According to r2SCAN, orthorhombic Ca1 Mg1 Si2 [Pnma, no. 62] has a ħω_p of 2.40 eV, an rms band velocity at the Fermi level of 6.18 ×10⁵ m/s, a product of resistivity and mean free path of 57.8 ×10⁻¹⁶ Ω m², a minimum unscreened plasma frequency of 0.76 eV, a plasma frequency along the direction where it is highest of 3.95 eV and a product of resistivity and electron mean free path along the most favourable axis of 22.5 ×10⁻¹⁶ Ω m².
According to r2SCAN, orthorhombic Co1 Pt1 [Pmma, no. 51] has a ħω_p of 6.06 eV, an rms band velocity at the Fermi level of 5.43 ×10⁵ m/s, a product of resistivity and mean free path of 9.42 ×10⁻¹⁶ Ω m², a minimum unscreened plasma frequency of 5.59 eV, a plasma frequency along the direction where it is highest of 6.36 eV and a product of resistivity and electron mean free path along the most favourable axis of 8.42 ×10⁻¹⁶ Ω m².
At the r2SCAN level, WNi6Sb [Pmm2] shows a ħω_p of 3.23 eV, an rms band velocity at the Fermi level of 2.67 ×10⁵ m/s, a product of resistivity and mean free path of 13.6 ×10⁻¹⁶ Ω m², a minimum unscreened plasma frequency of 2.75 eV, a plasma frequency along the direction where it is highest of 3.57 eV and a product of resistivity and electron mean free path along the most favourable axis of 11.4 ×10⁻¹⁶ Ω m².
According to r2SCAN, La6CuGa5 [Cmmm] has a ħω_p of 2.54 eV, an rms band velocity at the Fermi level of 2.77 ×10⁵ m/s, a product of resistivity and mean free path of 26.5 ×10⁻¹⁶ Ω m², a minimum unscreened plasma frequency of 2.34 eV, a plasma frequency along the direction where it is highest of 2.68 eV and a product of resistivity and electron mean free path along the most favourable axis of 25.0 ×10⁻¹⁶ Ω m².
At the r2SCAN+U+rVV10 level, trigonal Cu1 Mn2 O6 [P-31m, no. 162] shows a ħω_p of 2.31 eV, an rms band velocity at the Fermi level of 3.25 ×10⁵ m/s, a product of resistivity and mean free path of 31.2 ×10⁻¹⁶ Ω m², a minimum unscreened plasma frequency of 1.78 eV, a plasma frequency along the direction where it is highest of 2.53 eV and a product of resistivity and electron mean free path along the most favourable axis of 26.7 ×10⁻¹⁶ Ω m².
At the r2SCAN level, orthorhombic Al1 Ca1 Ir2 Y1 [Imm2, no. 44] shows a ħω_p of 3.90 eV, an rms band velocity at the Fermi level of 4.85 ×10⁵ m/s, a product of resistivity and mean free path of 16.7 ×10⁻¹⁶ Ω m², a minimum unscreened plasma frequency of 3.00 eV, a plasma frequency along the direction where it is highest of 5.00 eV and a product of resistivity and electron mean free path along the most favourable axis of 11.0 ×10⁻¹⁶ Ω m².
According to r2SCAN, BaAu4Zn6 [P-6m2] has a ħω_p of 5.30 eV, an rms band velocity at the Fermi level of 6.82 ×10⁵ m/s, a product of resistivity and mean free path of 13.1 ×10⁻¹⁶ Ω m², a minimum unscreened plasma frequency of 4.48 eV, a plasma frequency along the direction where it is highest of 6.63 eV and a product of resistivity and electron mean free path along the most favourable axis of 9.20 ×10⁻¹⁶ Ω m².
At the r2SCAN level, monoclinic Fr1 Mn5 Se8 [C2/m, no. 12] shows a ħω_p of 1.49 eV, an rms band velocity at the Fermi level of 1.94 ×10⁵ m/s, a product of resistivity and mean free path of 50.2 ×10⁻¹⁶ Ω m², a minimum unscreened plasma frequency of 1.18 eV, a plasma frequency along the direction where it is highest of 1.88 eV and a product of resistivity and electron mean free path along the most favourable axis of 38.4 ×10⁻¹⁶ Ω m².
At the r2SCAN level, ZrNiZn2 [Pmmn] shows a ħω_p of 3.97 eV, an rms band velocity at the Fermi level of 3.99 ×10⁵ m/s, a product of resistivity and mean free path of 13.1 ×10⁻¹⁶ Ω m², a minimum unscreened plasma frequency of 3.29 eV, a plasma frequency along the direction where it is highest of 4.31 eV and a product of resistivity and electron mean free path along the most favourable axis of 11.3 ×10⁻¹⁶ Ω m².
At the r2SCAN level, orthorhombic Sc6 Zn5 [Immm, no. 71] shows a ħω_p of 2.90 eV, an rms band velocity at the Fermi level of 2.70 ×10⁵ m/s, a product of resistivity and mean free path of 16.9 ×10⁻¹⁶ Ω m², a minimum unscreened plasma frequency of 2.81 eV, a plasma frequency along the direction where it is highest of 2.98 eV and a product of resistivity and electron mean free path along the most favourable axis of 16.1 ×10⁻¹⁶ Ω m².
At the r2SCAN level, hexagonal In3 Sn3 Y10 [P-62m, no. 189] shows a ħω_p of 0.90 eV, an rms band velocity at the Fermi level of 1.51 ×10⁵ m/s, a product of resistivity and mean free path of 102 ×10⁻¹⁶ Ω m², a minimum unscreened plasma frequency of 0.84 eV, a plasma frequency along the direction where it is highest of 0.93 eV and a product of resistivity and electron mean free path along the most favourable axis of 93.3 ×10⁻¹⁶ Ω m².
According to r2SCAN, Mg2NbB6 [P6/mmm] has a ħω_p of 4.27 eV, an rms band velocity at the Fermi level of 6.64 ×10⁵ m/s, a product of resistivity and mean free path of 18.7 ×10⁻¹⁶ Ω m², a minimum unscreened plasma frequency of 1.95 eV, a plasma frequency along the direction where it is highest of 6.86 eV and a product of resistivity and electron mean free path along the most favourable axis of 7.55 ×10⁻¹⁶ Ω m².
At the r2SCAN level, orthorhombic Dy2 Ge5 Rh3 [Ibam, no. 72] shows a ħω_p of 2.61 eV, an rms band velocity at the Fermi level of 3.33 ×10⁵ m/s, a product of resistivity and mean free path of 26.4 ×10⁻¹⁶ Ω m², a minimum unscreened plasma frequency of 2.35 eV, a plasma frequency along the direction where it is highest of 2.85 eV and a product of resistivity and electron mean free path along the most favourable axis of 23.3 ×10⁻¹⁶ Ω m².
At the r2SCAN level, Ti4BiSb [I4mm] shows a ħω_p of 2.12 eV, an rms band velocity at the Fermi level of 2.54 ×10⁵ m/s, a product of resistivity and mean free path of 29.7 ×10⁻¹⁶ Ω m², a minimum unscreened plasma frequency of 0.95 eV, a plasma frequency along the direction where it is highest of 2.51 eV and a product of resistivity and electron mean free path along the most favourable axis of 21.4 ×10⁻¹⁶ Ω m².
At the r2SCAN level, TaW3 [Cmcm] shows a ħω_p of 6.22 eV, an rms band velocity at the Fermi level of 8.38 ×10⁵ m/s, a product of resistivity and mean free path of 11.5 ×10⁻¹⁶ Ω m², a minimum unscreened plasma frequency of 5.49 eV, a plasma frequency along the direction where it is highest of 6.67 eV and a product of resistivity and electron mean free path along the most favourable axis of 10.6 ×10⁻¹⁶ Ω m².
According to r2SCAN, hexagonal Al3 Co1 Hf3 Ni2 [P-62m, no. 189] has a ħω_p of 3.42 eV, an rms band velocity at the Fermi level of 3.63 ×10⁵ m/s, a product of resistivity and mean free path of 15.7 ×10⁻¹⁶ Ω m², a minimum unscreened plasma frequency of 2.00 eV, a plasma frequency along the direction where it is highest of 5.20 eV and a product of resistivity and electron mean free path along the most favourable axis of 6.89 ×10⁻¹⁶ Ω m².
According to r2SCAN, Hf4FeCo3 [I4/mmm] has a ħω_p of 4.11 eV, an rms band velocity at the Fermi level of 4.99 ×10⁵ m/s, a product of resistivity and mean free path of 15.3 ×10⁻¹⁶ Ω m², a minimum unscreened plasma frequency of 4.05 eV, a plasma frequency along the direction where it is highest of 4.14 eV and a product of resistivity and electron mean free path along the most favourable axis of 15.0 ×10⁻¹⁶ Ω m².
According to r2SCAN, orthorhombic Co3 Mn2 Ta1 [Cmmm, no. 65] has a ħω_p of 2.49 eV, an rms band velocity at the Fermi level of 3.06 ×10⁵ m/s, a product of resistivity and mean free path of 26.8 ×10⁻¹⁶ Ω m², a minimum unscreened plasma frequency of 2.40 eV, a plasma frequency along the direction where it is highest of 2.60 eV and a product of resistivity and electron mean free path along the most favourable axis of 23.9 ×10⁻¹⁶ Ω m².
According to r2SCAN, CaNiGe2 [Cmcm] has a ħω_p of 4.79 eV, an rms band velocity at the Fermi level of 6.15 ×10⁵ m/s, a product of resistivity and mean free path of 13.9 ×10⁻¹⁶ Ω m², a minimum unscreened plasma frequency of 3.76 eV, a plasma frequency along the direction where it is highest of 5.52 eV and a product of resistivity and electron mean free path along the most favourable axis of 10.5 ×10⁻¹⁶ Ω m².
At the r2SCAN level, hexagonal Sn6 V6 Zr1 [P6/mmm, no. 191] shows a ħω_p of 2.21 eV, an rms band velocity at the Fermi level of 2.86 ×10⁵ m/s, a product of resistivity and mean free path of 31.5 ×10⁻¹⁶ Ω m², a minimum unscreened plasma frequency of 2.17 eV, a plasma frequency along the direction where it is highest of 2.28 eV and a product of resistivity and electron mean free path along the most favourable axis of 31.2 ×10⁻¹⁶ Ω m².
According to r2SCAN, monoclinic Au6 Cu1 Ga2 [C2/m, no. 12] has a ħω_p of 7.15 eV, an rms band velocity at the Fermi level of 10.6 ×10⁵ m/s, a product of resistivity and mean free path of 10.6 ×10⁻¹⁶ Ω m², a minimum unscreened plasma frequency of 6.89 eV, a plasma frequency along the direction where it is highest of 7.41 eV and a product of resistivity and electron mean free path along the most favourable axis of 9.86 ×10⁻¹⁶ Ω m².
At the r2SCAN level, Cu2AlGeS4 [I-42m] shows a ħω_p of 2.35 eV, an rms band velocity at the Fermi level of 3.57 ×10⁵ m/s, a product of resistivity and mean free path of 33.1 ×10⁻¹⁶ Ω m², a minimum unscreened plasma frequency of 0.91 eV, a plasma frequency along the direction where it is highest of 2.80 eV and a product of resistivity and electron mean free path along the most favourable axis of 23.9 ×10⁻¹⁶ Ω m².
At the r2SCAN level, hexagonal Al3 Ge2 Y3 Zn1 [P-62m, no. 189] shows a ħω_p of 2.83 eV, an rms band velocity at the Fermi level of 4.17 ×10⁵ m/s, a product of resistivity and mean free path of 28.1 ×10⁻¹⁶ Ω m², a minimum unscreened plasma frequency of 2.63 eV, a plasma frequency along the direction where it is highest of 2.92 eV and a product of resistivity and electron mean free path along the most favourable axis of 27.3 ×10⁻¹⁶ Ω m².
At the r2SCAN level, tetragonal Ba3 O7 Ru2 [I4/mmm, no. 139] shows a ħω_p of 2.73 eV, an rms band velocity at the Fermi level of 5.00 ×10⁵ m/s, a product of resistivity and mean free path of 33.3 ×10⁻¹⁶ Ω m², a minimum unscreened plasma frequency of 0.18 eV, a plasma frequency along the direction where it is highest of 3.34 eV and a product of resistivity and electron mean free path along the most favourable axis of 22.3 ×10⁻¹⁶ Ω m².